{"compound": "perovskite-type ScRh3B", "method": "r²SCAN", "absorption cross section per unit volume of a small sphere in water from 400 to 700 nm [μm²/μm³]": 9.6, "absorption cross section per unit volume of a small sphere in water from 700 to 1350 nm [μm²/μm³]": 3.3}
{"compound": "La4NTeSe2", "space_group": "Cmcm, orthorhombic", "method": "r²SCAN+rVV10", "absorption cross section per unit volume of a small sphere in water from 400 to 700 nm [μm²/μm³]": 14, "absorption cross section per unit volume of a small sphere in water from 700 to 1350 nm [μm²/μm³]": 18}
{"compound": "YMgAl", "space_group": "P63/mmc, hexagonal", "method": "r²SCAN", "absorption cross section per unit volume of a small sphere in water from 400 to 700 nm [μm²/μm³]": 12, "absorption cross section per unit volume of a small sphere in water from 700 to 1350 nm [μm²/μm³]": 3.8}
{"compound": "Nb4As3", "space_group": "Cmcm, orthorhombic", "method": "r²SCAN", "absorption cross section per unit volume of a small sphere in water from 400 to 700 nm [μm²/μm³]": 14, "absorption cross section per unit volume of a small sphere in water from 700 to 1350 nm [μm²/μm³]": 4.6}
{"compound": "SrPdAu4", "space_group": "F-43m, cubic", "method": "r²SCAN", "absorption cross section per unit volume of a small sphere in water from 400 to 700 nm [μm²/μm³]": 22, "absorption cross section per unit volume of a small sphere in water from 700 to 1350 nm [μm²/μm³]": 3.3}
{"compound": "ScRhPtGa", "space_group": "I-4m2", "method": "r²SCAN", "absorption cross section per unit volume of a small sphere in water from 400 to 700 nm [μm²/μm³]": 17, "absorption cross section per unit volume of a small sphere in water from 700 to 1350 nm [μm²/μm³]": 3.9}
{"compound": "Mg15Bi", "space_group": "P-6m2, hexagonal", "method": "r²SCAN", "absorption cross section per unit volume of a small sphere in water from 400 to 700 nm [μm²/μm³]": 6.1, "absorption cross section per unit volume of a small sphere in water from 700 to 1350 nm [μm²/μm³]": 1.5}
{"compound": "MgPd14Ga", "space_group": "P4/mmm, tetragonal", "method": "r²SCAN", "absorption cross section per unit volume of a small sphere in water from 400 to 700 nm [μm²/μm³]": 17, "absorption cross section per unit volume of a small sphere in water from 700 to 1350 nm [μm²/μm³]": 3.4}